First-principles data

| compound | symmetry | system | method | surface energy per unit area [J/m2] |
|---|---|---|---|---|
| SrPb2F6 | Immm, orthorhombic | (001)-oriented surface, 12.4 Å film | PET-MAD-S 1.6 (machine-learned potential) | 0.4 |
| Cd3HgS2Te2 | P3m1, trigonal | (11-20)-oriented surface, 6.5 Å film | PET-MAD-S 1.6+D3(BJ) (machine-learned potential) | 0.4 |